Task: estimate the r2SCAN result for Au₃Ga₄La₂Sn (P4̄m2, #115).
Answer: unscreened Drude plasma energy 4.59 eV, lowest principal unscreened plasma frequency 2.94 eV, lowest-energy plasmon 12.88 eV, quasi-static Q_LSPR (−ε_1/ε_2) at 633 nm 0.09, total solar absorptance of an opaque surface 40 % and T_lum (film thickness 10 nm) 22 %

Q: What does r2SCAN give for MgAg4In (C2/m)?
A: The plasma energy ħω_p is 7.94 eV, the r.m.s. Fermi speed is 13.2 ×10⁵ m/s, the ρ_0 × λ is 10.5 ×10⁻¹⁶ Ω m², the min. plasma freq. is 7.70 eV, the maximum plasma energy ħω_p is 8.38 eV and the ρλ along the most favorable axis is 9.66 ×10⁻¹⁶ Ω m².

Task: estimate the r²SCAN+rVV10 result for AgCaLaSeTe₂ (Cmcm, #63).
Answer: single-crystal elastic constant C11 83.0 GPa, single-crystal elastic constant C12 33.3 GPa, single-crystal elastic constant C13 27.4 GPa, single-crystal elastic constant C22 76.6 GPa, single-crystal elastic constant C23 31.1 GPa and single-crystal elastic constant C33 70.2 GPa

Q: What does r2SCAN give for PbTa3S6 (P63/mcm)?
A: The shear modulus μ is 44.9 GPa, the Young's modulus E is 112 GPa, the Poisson's ratio ν is 0.24, the ρ_calc is 7.17 g/cc, the bulk modulus is 69.1 GPa and the universal elastic anisotropy index is 0.92.

Q: What does r2SCAN give for CaO₅Te₂ (Pbcn, #60)?
A: The electron effective mass along the c axis is 0.71 m₀, the electron effective mass m_e* along the b direction is 1.1 m₀ and the electron effective mass along [100] is 1.8 m₀.

Task: estimate the r²SCAN+rVV10 result for Ca₃Mg₂Sb₄ (C2/m, #12).
Answer: ρ × λ (worst axis) 305 ×10⁻¹⁶ Ω m²

Q: What does r²SCAN+rVV10 give for F₃Xe (P2₁/c, #14)?
A: The d_NN(Xe–F) is 1.96 Å.

Q: What does r2SCAN give for Al₂FeIr₂NiTi₂ (P4̄m2, #115)?
A: The logarithmic volume derivative of the magnetic moment is 5.26 and the bulk modulus is 200 GPa.

Q: What does r2SCAN give for Co₂Ga₄Ni (I4/mmm, #139)?
A: The calculated VBM–CBM gap is 0.0 eV.

Q: What does r2SCAN give for Sc5CS5 (C2/m)?
A: The average Sc Bader charge is 1.79 e, the average C Bader charge is -2.18 e and the average S Bader charge is -1.35 e.

Task: estimate the HSE06 result for LaInSe2 (R-3m).
Answer: calculated direct gap E_g^dir 2.11 eV and bandgap calculated with spin–orbit coupling (SOC) 1.42 eV

Task: estimate the r2SCAN result for Ho₃Rh₉Si₂Sn₃ (P6̄2m, #189).
Answer: absorptive part of the interband relative permittivity at 0.5 eV 55, absorptive part of the interband relative permittivity at 0.75 eV 38, absorptive part of the interband relative permittivity at 1 eV 45, absorptive part of the interband relative permittivity at 1.25 eV 37, absorptive part of the interband relative permittivity at 1.5 eV 25 and absorptive part of the interband relative permittivity at 2 eV 20

Task: estimate the r2SCAN result for sodium trititanate (P2₁/m, #11).
Answer: b-axis hole mass m_h,b 5.0 m₀, hole effective mass at 5° from the c axis 6.8 m₀ and hole mass 5° off the bc-plane normal 13 m₀

Q: What does r2SCAN give for AgTi₂Zn (P4/mmm, #123)?
A: The electronic DOS at the Fermi energy is 0.58 per eV per atom.

Q: What does r2SCAN give for Nb4C3P (P63/mmc)?
A: The plasma energy ħω_p is 3.67 eV, the r.m.s. Fermi speed is 5.09 ×10⁵ m/s, the ρ_0 × λ is 19.3 ×10⁻¹⁶ Ω m², the min. plasma freq. is 3.47 eV, the maximum plasma energy ħω_p is 3.77 eV and the ρλ along the most favorable axis is 18.2 ×10⁻¹⁶ Ω m².

Task: estimate the r2SCAN result for Ti3MnRu2 (P4/mmm).
Answer: unscreened Drude plasma energy 3.39 eV, lowest principal unscreened plasma frequency 1.79 eV, lowest-energy plasmon 10.61 eV, total solar absorptance of an opaque surface 42 %, T_lum (film thickness 10 nm) 16 % and width of the energy range where the principal components of Re ε differ in sign 0.00 eV

Task: estimate the r2SCAN result for Cu₃In₃Mg₂ (P6₃/mcm, #193).
Answer: d_NN(Cu–In) 2.61 Å and d_NN(Mg–Cu) 2.81 Å

Q: What does r2SCAN give for Au₂Mg₃Zn (P4/mmm, #123)?
A: The single-crystal elastic constant C11 is 96.4 GPa, the single-crystal elastic constant C12 is 73.2 GPa, the single-crystal elastic constant C13 is 67.7 GPa, the single-crystal elastic constant C33 is 94.6 GPa, the single-crystal elastic constant C44 is 57.4 GPa and the single-crystal elastic constant C66 is 56.5 GPa.

Q: What does r²SCAN+rVV10 shifted to the HSE06 gap give for CaCu₂F₁₂ (P4̄m2, #115)?
A: The calculated blueshift of the absorption onset from the bandgap is 0.30 eV, the E_onset (direct absorption, α = 10/μm) is 2.69 eV, the linear absorption coefficient (direct transitions, 589 nm) is 0.00 per μm and the photovoltaic efficiency limit of a 0.5 μm film from direct optical transitions is 13.3 %.

Task: estimate the r2SCAN result for B₄MoV₃ (Pmm2, #25).
Answer: V/N 9 A^3/atom

Task: estimate the r2SCAN result for CdCsRbSn (P2₁/m, #11).
Answer: electric field gradient V_zz at Cs -4.77 ×10²¹ V/m², (V_xx − V_yy)/V_zz at the Cs site 0.13, Cs quadrupolar coupling magnitude 0.396 MHz, highest zero-field quadrupole resonance frequency of the Cs nuclei 0.085 MHz, electric field gradient V_zz at Rb -1.68 ×10²¹ V/m² and (V_xx − V_yy)/V_zz at the Rb site 0.96

Task: estimate the r²SCAN+rVV10 result for ClI₄Tl₅ (I4, #79).
Answer: effective mass of electrons 0.39 m₀

Task: estimate the r2SCAN result for BaCaPdSi₃ (Fmmm, #69).
Answer: mean Ba Bader volume 25.6 Å3, mean Ca Bader volume 15.4 Å3, mean Pd Bader volume 27.5 Å3 and mean Si Bader volume 24.3 Å3

Task: estimate the r²SCAN+rVV10 result for C12H26N6O8 (P-1).
Answer: d_NN(H–N) 1.01 Å, d_NN(C–H) 1.09 Å, d_NN(H–O) 1.21 Å, d_NN(C–O) 1.24 Å and d_NN(C–N) 1.33 Å

Task: estimate the r2SCAN result for Au₃Pd₂Sr (P6/mmm, #191).
Answer: average Sr Bader charge 1.48 e, average Pd Bader charge -0.24 e and average Au Bader charge -0.33 e

Q: What does r2SCAN give for AuCa₅Pb₄ (P4/mmm, #123)?
A: The width of the energy range where the principal components of Re ε differ in sign is 0.00 eV and the mean interband ε″ (800–2500 nm) is 23.

Task: estimate the r2SCAN result for F₆InScZn (P312, #149).
Answer: Sc quadrupolar coupling magnitude 6.57 MHz, highest zero-field quadrupole resonance frequency of the Sc nuclei 1.41 MHz, electric field gradient V_zz at In -1.68 ×10²¹ V/m², (V_xx − V_yy)/V_zz at the In site 0.00, In quadrupolar coupling magnitude 31.3 MHz and highest zero-field quadrupole resonance frequency of the In nuclei 5.22 MHz

Task: estimate the r2SCAN result for Ge₂LaPt₂ (P2₁/m, #11).
Answer: electronic DOS at the Fermi energy 0.49 per eV per atom

Task: estimate the r²SCAN+rVV10 result for As₂SnSr₂ (P4/mbm, #127).
Answer: ΔH_f -0.9 eV atom⁻¹

Task: estimate the r²SCAN+U result for rubidium tetrafluoroferrate(III) (P4/mmm, #123).
Answer: bulk modulus 55 GPa

Q: What does r²SCAN+rVV10 give for K₃LaSb₂Te₆ (C2/m, #12)?
A: The Sb quadrupolar coupling magnitude is 21.9 MHz and the highest zero-field quadrupole resonance frequency of the Sb nuclei is 6.55 MHz.

Q: What does r²SCAN+rVV10 give for C18H14ClN3O3 (P-1)?
A: The electron effective mass m_e* at 10° from a is 2.7 m₀, the m_e* at 7° from b is 10 m₀ and the conduction-band effective mass at 7° from the normal to the (001) plane is 25 m₀.